VSiC2 in P63mc / PET-MAD-S 1.6 (machine-learned potential) / V/N: 10.9 Å³ per atom
GaS, two-dimensional crystal, 2L, parallel orientation, S eclipsing S / MS2 / valence band maximum below the vacuum level: 6.28 eV
SiGe in Pmma, periodic 4/4 multilayer / Tersoff (force field) / VRH shear modulus G: 55.32 GPa / Hill-averaged Young's modulus: 136.7 GPa
InSe, two-dimensional crystal, 2L, parallel orientation, Se eclipsing Se / HSEsol / calculated minimum direct band gap: 1.952 eV
ThNBr in P4/nmm / DFT-r2SCAN / elastic constant C44: 23.80 GPa / Hill-averaged Poisson ratio: 0.188 / aggregate compressional wave velocity VP: 3.036 km s⁻¹ / transverse wave speed cT in a polycrystalline solid: 1.882 km s⁻¹ / Debye temperature ΘD from the average sound velocity: 218.9 K
ZrS2, two-dimensional crystal / PBE+D3(BJ) / EA: 5.30 eV
Sn2Ge2SeSTe2 in Pm, 2 + 2 superlattice / DFT-PBEsol (remark: doubtful: the gap is so narrow that the bands may be inverted) / electron band mass: 0.42 m0
Sn2Ge2S3Se4Te in P3m1, periodic 2/2 multilayer / DFT (LDA) (remark: doubtful: it includes the strain energy of another functional's geometry) / ΔEf: -0.23 eV per atom
Li2TaNbN2Cl2 in P-6m2, periodic 1/1 multilayer / PET-MAD-S 1.6 (machine-learned potential) / V/N: 13.2 Å³ per atom
ZnSiO3 in C2/m / rigid-ion Morse (force field) (remark: doubtful: it relaxed to a cell whose proportions differ from the given one's by over 8%) / max. Γ phonon freq. (computed cell): 967.4 cm-1
Bi2Te2S, two-dimensional crystal, two monolayers in the same orientation, tellurium above sulfur / r²SCAN+D3(BJ) / EA: 4.50 eV
AlInGaP2As in Pmm2, periodic 1/1 multilayer / GW (G0W0@PBEsol) / calculated VBM–CBM gap: 1.68 eV